Calculated properties

cubic SrTiO3, Ga replacing Ti (GaTi) by DD-RSH-CAM -> off-center displacement of Ga (charge state +1) 0.21 angstrom